{"formula": "InGa2P3", "sg": "P3m1", "xc": "DFT (LDA)", "formation energy [eV/atom]": -0.32}
{"formula": "ZnSiN2", "sg": "P3m1", "xc": "rVV10", "remark": "doubtful: it includes the strain energy of another functional's geometry", "formation energy [eV/atom]": -0.51}
{"formula": "ScInGaN3", "sg": "Cm", "xc": "LAK", "mean electron effective mass [m_e]": 0.23}
{"formula": "Na2CuNiF6", "sg": "P4mm", "xc": "PBE+U", "largest spin moment on one atom [μB]": 1.850}
{"formula": "MgCoO2", "sg": "R-3m", "xc": "LAK", "remark": "doubtful: it includes the strain energy of another functional's geometry", "formation energy [eV/atom]": -2.17}
{"formula": "PdCoNi", "sg": "P-6m2", "xc": "EAM (force field)", "volume [Å³/atom]": 12.6}
{"formula": "Fe4Co3", "sg": "R3", "xc": "SevenNet-l3i5 (machine-learned potential)", "shear modulus (Hill average) [GPa]": 65.10, "Young's modulus (Hill average) [GPa]": 180.2, "elastic constant C11 [GPa]": 390.7, "elastic constant C12 [GPa]": 210.4, "elastic constant C13 [GPa]": 174.6, "elastic constant C33 [GPa]": 436.4}
{"formula": "Zr3Ag4Ge2", "sg": "P-62m", "xc": "PET-OMat-S (machine-learned potential)", "formation energy [eV/atom]": -0.33}
{"formula": "Cd2HgZn3Se6", "sg": "P3m1", "xc": "DFT-PBEsol", "volume [Å³/atom]": 25.4}
{"formula": "InBNAs", "sg": "P3m1", "case": "on the lattice of InBNP", "xc": "revTPSS", "density of states within about 0.2 eV of the Fermi level [states/eV per atom]": 0.394}
{"formula": "Cd3ZnS4", "sg": "P-43m", "xc": "DFT (LDA)", "volume [Å³/atom]": 22.7}
{"formula": "In2Te3", "case": "sheet, +2.25% biaxial strain in its plane", "xc": "DFT-PBE", "energy relative to the unstrained cell [meV/atom]": 7.434, "mean in-plane stress, positive in tension [N/m]": 1.597}